HSE06 on r2SCAN geometries predicts that a Zn atom (bonded to 4 O; 2.37 Å from the defect) at interstitial H (charge -1; as a hydroxyl; nearest metals Zn at 2.4 Å, Zn at 2.4 Å, Ga at 2.7 Å, In at 3.0 Å and Zn at 3.4 Å) in a-InGaZnO4 at a low density of 5.24 g/cm³ (remark: such values missed their lab check; a learned potential made the glass; metals trap two of the electrons, and in HSE06 such forms are almost never as stable as charge +1; includes a lasting rearrangement of the glass) has a ⁶⁷Zn C_Q of 14.6 MHz. HSE06 on r2SCAN geometries gives a Zn atom (with a share of the trapped electrons; neighbours O at 1.89, 2.00 and 2.20 Å; nearest metal Ga at 2.35 Å; 4.73 Å from the defect) at interstitial H (charge -1; as a hydroxyl; nearest metals Zn at 2.4 Å, Zn at 2.4 Å, Zn at 2.4 Å, Ga at 2.9 Å and Zn at 2.9 Å) in amorphous gallium zinc oxide with an atomic Ga:Zn ratio of 1:5 (remark: such values missed their lab check; a learned potential made the glass; metals trap two of the electrons, and in HSE06 such forms are almost never as stable as charge +1) a ⁶⁷Zn C_Q of -29.2 MHz and a η_Q of 0.68. HSE06 on r2SCAN geometries gives a Zn atom (bonded to 4 O at 1.92 to 2.05 Å) in amorphous In-Ga-Zn oxide (In:Ga:Zn = 1:1:4) (defect-free, quenched sample 3) (remark: such values missed their lab check; a learned potential made the glass) a ⁶⁷Zn C_Q of 16.1 MHz. LAK on r2SCAN geometries gives a Zn atom (bonded to 4 O at 1.96 to 2.00 Å) in amorphous In-Zn oxide (In:Zn = 1:3) (defect-free, quenched sample 4) (remark: such values missed their lab check; a learned potential made the glass) a ⁶⁷Zn C_Q of -13.0 MHz. LAK on r2SCAN geometries predicts that a Zn atom (bonded to 4 O; 3.22 Å from the defect) at an O vacancy holding one H (charge -1; as H on metal; the missing O was bonded to 1 In and 2 Ga; nearest metals Ga at 2.0 Å, In at 2.1 Å, Ga at 2.2 Å, Ga at 2.6 Å and Ga at 3.4 Å) in a-In–Ga–Zn–O with cation ratio In:Ga:Zn = 2:3:1 (remark: such values missed their lab check; a learned potential made the glass; it may ionize in a larger cell; metals trap two of the electrons, and in HSE06 such forms are almost never as stable as charge +1) has a ⁶⁷Zn C_Q of 17.3 MHz.